Simulation summary

SiH₃(ads) on N(CH₃)₂-precovered Mo(110) with a N(CH₃)₂ areal density of 2.7 × 10^14 cm⁻², 1.12 nm² cell by rev-vdW-DF2 -> shortest bond from adsorbate Si to surface Mo 2.45 Å, shortest bond from adsorbate H to surface Mo 1.81 Å, longest Si-H bond length within the adsorbate 1.80 Å